AgCd (space group P4/mmm, #123) / AM05 / resistivity–mean free path product in the basal plane: 8.780 10⁻¹⁶ Ω m² / ρλ along the c-axis: 8.858 10⁻¹⁶ Ω m²